First-principles data

At the r2SCAN molecular dynamics level, one impact of a neutral 25 eV Ar atom on initially bare monoclinic HfO2(-111), after adding 5.3 HF per nm² (projectile launched perpendicular to the surface, aimed to miss hydrogen 0.8 Å deep by 1.68 Å and oxygen 1.7 Å deep by 1.51 Å, 0 K substrate, depths taken from the highest host atom, negative above it) (remark: the total energy wasn't well conserved; one trajectory, not a mean) shows a kinetic energy of the projectile (at 40.2 fs) of 8.62 eV, a kinetic energy of the projectile (at 49.2 fs) of 10.20 eV, a kinetic energy of the projectile (at 58.2 fs) of 10.40 eV, a kinetic energy of the projectile (at 67.2 fs) of 10.47 eV, a kinetic energy of the projectile (at 85.2 fs) of 10.51 eV and a kinetic energy of the projectile (at 94.2 fs) of 10.51 eV.

At the r2SCAN molecular dynamics level, one impact of a neutral 25 eV Ar atom on GaN(0001) covered with ¾ Cl per top-layer Ga (θ = 0°, impact point 0.1 Å from the topmost atom, Cl, trajectory 0.13 Å from Cl sitting 2.1 Å above the top and 0.40 Å from top-level Ga, T = 0 K, depth measured downward from the host's top atom, negative above it) (remark: the total energy wasn't well conserved; one trajectory, not a mean) shows a kinetic energy of the projectile (at 1.2 fs) of 25.02 eV, a kinetic energy of the projectile (at 7.1 fs) of 24.95 eV, a kinetic energy of the projectile (at 13 fs) of 23.89 eV, a kinetic energy of the projectile (at 19.4 fs) of 17.06 eV, a kinetic energy of the projectile (at 24.2 fs) of 6.91 eV and a kinetic energy of the projectile (at 38.4 fs) of 0.67 eV.

According to r2SCAN molecular dynamics, one impact of a neutral 25 eV Ar atom on HCl-dosed β-Si3N4(0001) (2.7 nm⁻² HCl on 6.0 nm⁻² NH2 and 6.0 nm⁻² NH) (incident along the normal, aimed at a point 0.1 Å from the highest Si atom, on a line that passes 1.66 Å from H 4.3 Å above the top and 1.73 Å from N 3.3 Å above the top, slab at 0 K, at the moment of the greatest force on the projectile) (remark: the total energy wasn't well conserved; one trajectory, not a mean) has a kinetic energy of the projectile of 11.08 eV.

At the r2SCAN molecular dynamics level, one impact of a neutral 5 eV Cl atom on pristine ruthenium (0001) surface (normal incidence, impact parameters 0.77 Å to top-layer Ru and 1.30 Å to Ru at depth 2.0 Å, slab at 0 K, depth measured from the topmost host atom, positive inward) (remark: the total energy wasn't well conserved; one trajectory, not a mean) shows a kinetic energy of the projectile (at 1.3 fs) of 6.88 eV, a kinetic energy of the projectile (at 11.3 fs) of 7.95 eV, a kinetic energy of the projectile (at 20.7 fs) of 8.35 eV, a kinetic energy of the projectile (at 31.6 fs) of 2.26 eV, a kinetic energy of the projectile (at 33.6 fs) of 1.77 eV and a kinetic energy of the projectile (at 48.2 fs) of 4.24 eV.